Formula, Symmetry, Functional, V/N [Å³ per atom]
orthorhombic InNiSn, Amm2, PET-OMat-S (machine-learned potential), 20.0